DFT results

Calculations on the (11-20) surface of InGaN2 [P3m1] (8.4 Å film) with HSE06@PBE yield a VBM depth below vacuum of 6.13 eV.

With r²SCAN, we obtain for a (010)-oriented NbMnP surface [Pnma, No. 62] (5.4 Å thick) an E_vac − EF of 4.32 eV.

Calculations on a sheet of BiSbS3 [R3m] (1 layer) with GLLB-SC yield a calculated lowest direct bandgap of 2.014 eV.

Calculations on the neutral K_i defect in ordered KCl0.8I0.2 [C2/m, No. 12] (periodic cell with 30 atoms) with GGA-PBEsol (remark: doubtful: the moment doesn't fit the electron count, so bands are partly filled on this k-mesh) yield a total magnetic moment per cell of 0.556 Bohr magnetons and a highest spin magnetic moment among all atomic sites of 0.011 Bohr magnetons.

With GGA-PBE, we obtain for a (001)-oriented slab of molybdenum (approximately 8 Å thick, with Ag on the outermost Mo sites) an electronic density of states near the Fermi level (within about 0.2 eV) of 0.893 states/eV per atom.

Calculations on a (010)-oriented In2GaAs2Sb surface [Cm, No. 8] (8.6 Å thick) with r²SCAN yield an EA of 3.78 eV.

Calculations on CsCl-type YAu with GGA-PBE yield an E_f of -0.87 eV per atom.

With GGA-PBEsol, we obtain for a (100)-oriented ordered Zr0.5Ti0.5O2 surface [Pmn2_1, No. 31] (5.8 Å thick) a VBM depth below vacuum of 7.55 eV.

Calculations on a (010)-oriented PtNiSi2 surface [Pmc2_1, No. 26] (5.8 Å thick) with GGA-PBEsol yield an E_vac − EF of 4.82 eV.

Calculations on a (11-20)-oriented PbSnSeTe surface [R3m, No. 160] (8.8 Å thick) with r²SCAN (remark: doubtful: it includes the strain energy of another functional's geometry) yield a surface formation energy of 0.25 J/m^2.

With LDA, we obtain for I substituting for Se in rock-salt PbSe [Fm-3m] (12.5% I) a lattice constant a of 6.107 Å, a mean dopant-site bond length (CN = 6) of 3.186 Å and a ΔV_atom/V_atom of 3.822 %.

Calculations on the (0001) surface of α-Ga2O3 [R-3c] (9.0 Å film) with GGA-PBEsol yield an average nearest-neighbor distance ⟨dNN⟩ of 1.881 Å, an extent of the slab's atomic coordinates along the surface normal of 6.842 Å and a minimum atomic pair distance r_min of 1.782 Å.

Calculations on the Sb_Sn defect in Co3InSnS2 [R-3m, No. 166] (sublattice concentration 1/4) with GGA-PBE yield a total magnetic moment per cell of 1 Bohr magnetons and a highest spin magnetic moment among all atomic sites of 0.109 Bohr magnetons.

Calculations on a (11-20)-oriented Al2NP surface [R3m, No. 160] (5.2 Å thick) with GGA-PBE yield a VBM depth below vacuum of 5.20 eV.

Calculations on a (10-10)-oriented Sn3STe2 surface [P-3m1, No. 164] (7.5 Å thick) with GGA-PBEsol yield a VBM depth below vacuum of 4.92 eV.

Calculations on Cs3Rb2Ca2As3 [Imm2, No. 44] with PBEsol0 (remark: doubtful: it includes the strain energy of another functional's geometry) yield a Rb5Ca2As3–Cs5Ca2As3 mixing energy (I4/mmm endmembers as reference) of 7.983 meV atom⁻¹.

With GGA-PBEsol, we obtain for a (010)-oriented ordered In0.25Al0.75N surface [Cm, No. 8] (4.8 Å thick) a VBM depth below vacuum of 5.31 eV.

With GGA-PBE, we obtain for a (010)-oriented Pb6S5Se surface [C2/m, No. 12] (6.3 Å thick) (remark: doubtful: the k-mesh, or the interpolation on it, may be too coarse) an E_vac − EF of 3.95 eV.

Calculations on the Pd_Au defect in SrAuSi3 [I4mm, No. 107] (sublattice concentration 1/5) with revPBE yield an electronic density of states near the Fermi level (within about 0.4 eV) of 0.301 states/eV per atom.

With HSE06@PBE, we obtain for a (010)-oriented Ga4P2AsSb surface [Cm, No. 8] (6.0 Å thick) a VBM depth below vacuum of 5.40 eV.

With GGA-PBE, we obtain for a (001)-oriented beta-iron monoboride surface (6.0 Å thick) an electronic density of states near the Fermi level (within about 0.2 eV) of 0.627 states/eV per atom, a spin polarization around the Fermi energy of -38.65 % and a highest spin magnetic moment among all atomic sites of 2.067 Bohr magnetons.

Calculations on a (010)-oriented Li2PdO2 surface [Immm, No. 71] (7.6 Å thick) with HSE06@PBE yield a VBM depth below vacuum of 5.46 eV.

With r²SCAN, we obtain for the Ti_Al defect (6-fold site) in InGaAl2Sb4 [P222, No. 16] (sublattice concentration 1/8) a ΔE_sub of -0.19 eV.

With GGA-PBEsol, we obtain for GeSi3 [P3m1] a lattice constant a of 3.871 Å, a length of lattice vector c of 6.393 Å, a mass density of 3.140 g/cc, an average nearest-neighbor distance ⟨dNN⟩ of 2.371 Å and a shortest distance between non-H atoms of 2.365 Å.